Calculated properties

monoclinic Hf₁₅NbGe₁₆ (hafnium niobium germanide) (Cm) was studied in a learned potential, Reuss's bound at 300 K, on a structure that the potential relaxed and DFT didn't, where its MLFF Reuss bound on the bulk modulus at T = 300 K equals 137.3 GPa. Sr7PtSn8O24 (P4mm) was studied in a learned potential, Reuss's bound at 300 K, on a structure that the potential relaxed and DFT didn't, where its MLFF Reuss bound on the bulk modulus at T = 300 K equals 159.3 GPa. RbBa4O4 (I4/m) was studied in a learned potential, Reuss's bound at 300 K, on a structure that the potential relaxed and DFT didn't, where its MLFF Reuss bound on the bulk modulus at T = 300 K equals 45.7 GPa.